Simulation summary

formula; space group; system; functional; result
CoNi2; I41/amd; (0 0 1) slab, 10.3 Å thick; DFT-r2SCAN; "mean distance to the closest neighbouring atom 2.421 Å; z_max − z_min of the slab's atomic positions 8.604 Å; minimum interatomic distance 2.406 Å"
Cs2PbCl2Br2; I4/mmm; (1 0 0) slab, 14.0 Å thick; DFT-HSE06; E_vac − E_VBM 5.79 eV
LaCr2P2; I4/mmm; -; DFT-PBEsol; bulk modulus B 123 GPa
Sc3Ru2Ir; P4/mmm; (110) surface, 9.0 Å film; DFT-r2SCAN; E_surf 2.10 J/m^2
La2Rh4AuAs3; P-4m2; neutral antisite La on the Rh sublattice (site 2 of 3), pure-element reservoirs, 30-atom supercell; PET-MAD-S 1.6 (machine-learned potential); formation energy E_f 1.25 eV
Ba2AgO2F; R-3m; -; DFT-PBEsol; "second-order elastic constant C44 11.90 GPa; Voigt-Reuss-Hill Poisson ratio ν_VRH 0.383; isotropic aggregate V_P 3.521 km/s; transverse acoustic velocity v_T in polycrystalline form 1.536 km/s; Debye temperature from elastic constants 184.2 K"
AuTlS2; P4/mbm; -; DFT-HSE06; "calculated largest spacing between adjacent energy levels near the Fermi level 0.602 eV; calculated electronic gap between occupied and empty levels 0.602 eV"
Tl5F3Br2; C2/m; S atom occupying a F lattice site (4-fold site), 1 out of 9; DFT-HSE06; "calculated largest spacing between adjacent energy levels near the Fermi level 1.093 eV; calculated electronic gap between occupied and empty levels 0.410 eV"